First-principles data

Task: estimate the r2SCAN+U result for Np2BrCl5 (Pm).
Answer: principal component of the electric field gradient at the bromine site -7.72 ×10²¹ V/m², electric field gradient asymmetry η at the bromine nucleus 0.78, Br quadrupolar coupling magnitude 57.6 MHz and maximum bromine nuclear quadrupole resonance (NQR) frequency 31.6 MHz